DFT results

[TASK] P on Si's site near the interface of Si4O5N2 on Si(001), 1.0 Å into the Si from interface 1 (remark: one site in one model; shallow levels aren't counted): charge state of lowest formation energy with EF at the silicon valence band edge = 1 e, stable charge q with the Fermi energy at the bottom of the Si conduction band = -1 e
[HISS] near-interface Si vacancy in SiO₂/Si(111), depth 4.7 Å in Si (interface 2), site coordinated by 4 Si (remark: one site in one model; shallow levels aren't counted): charge state of lowest formation energy with EF at the silicon valence band edge = 1 e, stable charge q with the Fermi energy at the bottom of the Si conduction band = -1 e